First-principles data

r²SCAN-D4/SMD//B3LYP-D4 run on HF-assisted aqueous H2O2 oxidation of Si-H in the Si(OSiH3)(SiH3)2-H model cluster of native silicon oxide, nonconcerted oxidation, 3 additional explicit H₂O, 1 M preformed etchant complex (remark: this method missed its lab check) finished: activation free energy at 25 °C (largest rise from the reactants or any earlier minimum) = 69.1 kJ/mol, log10(k_Eyring/s⁻¹) per bond at 25 °C with 1 mol/L pre-associated etchant = 0.7
PBE0-D3(BJ)/SMD//B3LYP-D4 run on Si-N hydrolysis reaction, assisted by H2PO4⁻, in aqueous etching of silicon nitride (modeled as a Si(NHSiH3)3-NH2 cluster), 3 additional explicit water molecules, 1 M etchant, associative mechanism (remark: this method missed its lab check; another of the molecules may react from a side branch more easily; ωB97M-V's Si-N barriers are far below those from measured etch rates) finished: activation free energy at 25 °C (largest rise from the reactants or any earlier minimum) = 37.8 kJ/mol, lg(k/s⁻¹) per bond from Eyring theory at 25 °C and c(etchant) = 1 mol/L = 6.2